NiRu₃ (Fm3̄m) / r2SCAN meta-GGA / formation energy 0.4 eV/atom
LuInO₃ (P6₃cm) / HSE06 hybrid DFT / formation energy -2.6 eV/atom
PbBi₈Si₇O₂₈ (Cm) / r2SCAN meta-GGA / formation energy -2.1 eV/atom
NaCd11(CN2)12 (C2/m) / B3LYP / formation energy 0.1 eV/atom